First-principles data

[r2SCAN] orthorhombic Ti3SbN in Cmcm: K0 = 152 GPa
[r2SCAN] tetragonal Cu2BaO2 in I4_1/amd: K0 = 76 GPa
[r2SCAN] tetragonal ScBa2HO3 in I4mm: K0 = 81 GPa
[r2SCAN] hexagonal V2MgB6 in P6/mmm: K0 = 242 GPa
[PBE] LuPt in Pm-3m: K0 = 124 GPa
[r2SCAN+rVV10] cubic Na2CsSb in Fm-3m: K0 = 20 GPa
[r2SCAN+rVV10] rhombohedral Bi2Au3Rb2Cs in R-3m: K0 = 21 GPa
[r2SCAN] orthorhombic TlHgPt2Rb in Pmmm: K0 = 62 GPa
[r2SCAN+rVV10] monoclinic ThYPSe3 in P2_1/m: K0 = 83 GPa
[r2SCAN] orthorhombic Y2LaC4S in Immm: K0 = 108 GPa
[r2SCAN] cubic Re2TaSc in Fm-3m: K0 = 228 GPa
[r2SCAN] tetragonal BeRu4Hf2As in P4/mmm: K0 = 218 GPa